Calculated properties

Within PET-MAD-S 1.6 (machine-learned potential), monoclinic AlIn2PSb2 (C2/m, no. 12) (remark: without LO-TO splitting) is found to have a maximum zone-center phonon frequency (no LO-TO splitting) of 454 cm⁻¹. TiAl (P4/nmm) (-1.5% uniaxial strain along [100], other dimensions held) was studied in r2SCAN meta-GGA (remark: without LO-TO splitting), where its maximum zone-center phonon frequency (no LO-TO splitting) equals 301 cm⁻¹.